Calculated properties

an O vacancy with added N near the interface of amorphous SiO2 on amorphous InGaZnO4 (model 2), 1.3 Å into the amorphous InGaZnO4 from interface 2
functional: HSE06
remark: one site in one model; a metastable level; the glass itself may hold the carrier; includes a wider rearrangement of the stack; an unsure charge correction; this method missed its lab check
(+5/+4) charge transition level above the a-InGaZnO4 VBM: 1.79 eV